DFT results

With PET-MAD-S 1.6 (machine-learned potential), we obtain for MgCd (Amm2) (remark: doubtful: the cell and its end members may not have kept one structure) an energy of mixing from Cd and Mg in the P63/mmc structure of -81.85 meV/atom.